rock-salt indium monophosphide (Fm-3m), arsenic replacing phosphorus, 1 in every 27 substituted by GAM (remark: doubtful) → density of states within about 0.4 eV of the Fermi level 0.441 states/eV per atom
Y2HfRh2 (P4/mbm) by mBEEF → density of states within about 0.4 eV of the Fermi level 0.753 states/eV per atom
ScZr2Al (P4/mmm), hafnium replacing zirconium, 1 in every 16 substituted by SG4 → density of states within about 0.4 eV of the Fermi level 0.945 states/eV per atom
TiTaW (P3m1), molybdenum replacing tantalum, 1 in every 9 substituted by HISS → density of states within about 0.4 eV of the Fermi level 0.672 states/eV per atom